wurtzite AlN (space group P6₃mc), C(N)-Ti(Al), charge -1, spin 1/2, about Cs symmetry, nucleus: Al with 4 N at 1.85 to 1.91 Å, 3.14 Å from the atom with the most spin, mean of 2 alike
functional: PBEsol on HSE06 geometries
²⁷Al nuclear quadrupole coupling constant (NQCC): -3.56 MHz
net spin within the atom's Voronoi cell: 0.017 electrons

alpha-Al2O3 (space group R-3c), Ca on Al's site next to Ge on Al's site, charge -1, spin 1/2, about C3 symmetry, nucleus: Al with 6 O at 1.85 to 2.00 Å, 3.54 Å from the atom with the most spin, mean of 3 alike
functional: DD-PBE0 on HSE06 geometries
remark: this charge is never the stable one
²⁷Al nuclear quadrupole coupling constant (NQCC): -3.92 MHz
net spin within the atom's Voronoi cell: 0.002 electrons